At the PBEsol level, a (010) slab of SrSn2Se3 (about 11 Å thick (on the ordered crystal's own axes), with Te for the outermost Se) shows an average nearest-neighbor distance ⟨dNN⟩ of 2.861 Å, an out-of-plane distance between the outermost atoms of 10.29 Å and a nearest-neighbour distance from a substitution site to the rest of the slab of 2.945 Å.
According to PET-OMat-S (machine-learned potential), the Cu_Pt defect in CrPt2Au (P4/mmm, no. 123) (1 in 16) has a ΔE_sub of 0.29 eV.
At the PBEsol level, KAuCl2 (100) (C2/m, no. 12) (16.3 Å film) (remark: doubtful) shows a vertical distance between the film's topmost and bottommost nuclei of 14.08 Å.
According to rVV10, SrBiSe2F (P4/nmm, no. 129) has a CBM effective mass of 0.15 m₀.